Simulation summary

## Ga₅Al₃As₆Sb₂ (space group Pm, No. 6), tin-on-antimony substitution (next to 1 Al and 3 Ga), sublattice concentration 1/4
r²SCAN+D3(BJ)-ATM results
remark: doubtful
substitutional energy: 0.94 eV

## YCu₄Al₂ (space group I4/mmm, No. 139)
WC results
N(E) within ~0.2 eV of EF: 0.385 states/eV per atom